Compound  Space group  Method  ¹¹⁹Sn quadrupole splitting [mm/s]
SnSiF₆  R3̄m, rhombohedral  r2SCAN  0.15
Hg₃SnTe₂F₆  P3̄m1, trigonal  r2SCAN  0.24